Calculated properties

r2SCAN+rVV10 run on Bi4Mg2Sr3 (No. 12) finished: mean Bader basin volume V_Bader of Sr = 21.9 Å^3, mean Bader basin volume V_Bader of Mg = 8.6 Å^3, mean Bader basin volume V_Bader of Bi = 53.9 Å^3
r²SCAN run on Ti3Ni4Bi2Sb2 (I-42m) finished: mean Bader basin volume V_Bader of Ti = 11.1 Å^3, mean Bader basin volume V_Bader of Ni = 16.3 Å^3, mean Bader basin volume V_Bader of Bi = 29.1 Å^3, mean Bader basin volume V_Bader of Sb = 25.8 Å^3
r²SCAN run on Ga4PtRh3Sr2 (No. 115) finished: mean Bader basin volume V_Bader of Sr = 17.6 Å^3, mean Bader basin volume V_Bader of Rh = 22.9 Å^3, mean Bader basin volume V_Bader of Pt = 23.8 Å^3, mean Bader basin volume V_Bader of Ga = 15.7 Å^3
r²SCAN run on SrMg2Ir2B (P4/mmm) finished: mean Bader basin volume V_Bader of Sr = 20.8 Å^3, mean Bader basin volume V_Bader of Mg = 8.9 Å^3, mean Bader basin volume V_Bader of Ir = 27.8 Å^3, mean Bader basin volume V_Bader of B = 9.2 Å^3
r2SCAN+U+rVV10 run on C6H12MnO14P2 (No. 2) finished: mean Bader basin volume V_Bader of Mn = 10.1 Å^3, mean Bader basin volume V_Bader of H = 2.9 Å^3, mean Bader basin volume V_Bader of C = 8.5 Å^3, mean Bader basin volume V_Bader of P = 2.9 Å^3, mean Bader basin volume V_Bader of O = 15.9 Å^3
r²SCAN run on LaPt2Cu3 (Cmmm) finished: mean Bader basin volume V_Bader of La = 20.1 Å^3, mean Bader basin volume V_Bader of Pt = 21.0 Å^3, mean Bader basin volume V_Bader of Cu = 12.3 Å^3
r2SCAN+rVV10 run on AgCs6Br5 (No. 12) finished: mean Bader basin volume V_Bader of Cs = 41.7 Å^3, mean Bader basin volume V_Bader of Ag = 54.5 Å^3, mean Bader basin volume V_Bader of Br = 49.0 Å^3
r²SCAN run on Pd4Ca4Si3 (No. 15) finished: mean Bader basin volume V_Bader of Ca = 13.7 Å^3, mean Bader basin volume V_Bader of Pd = 24.9 Å^3, mean Bader basin volume V_Bader of Si = 21.4 Å^3